First-principles data

Mg₂NbN₃ [C2/m] / DFT (r2SCAN) / electronic permittivity: 8.35 / lowest optical vibration at Γ: -82 cm⁻¹ / highest vibration at Γ, with the longitudinal shift: 716 cm⁻¹
ThNF [P4/nmm] / hybrid DFT (HSE06) / electronic permittivity: 4.58 / lowest optical vibration at Γ: 117 cm⁻¹ / highest vibration at Γ, with the longitudinal shift: 659 cm⁻¹
Y5As2O10(N3) [C2/m] / DFT (r2SCAN) / electronic permittivity: 4.00
Na₂B₂O₃(OH)₂ [P2/c] / hybrid DFT (HSE06) / electronic permittivity: 2.26 / lowest optical vibration at Γ: 64 cm⁻¹ / highest vibration at Γ, with the longitudinal shift: 3078 cm⁻¹